First-principles data

Calculations on Rh2Al4Cs3F21 (space group C2221, #20) with r2SCAN+rVV10 yield a G of 30.5 GPa and an elastic modulus (E) of 75.9 GPa. Calculations on BaPbF4 (space group R-3m) with r²SCAN yield a G of 24 GPa and an elastic modulus (E) of 65 GPa.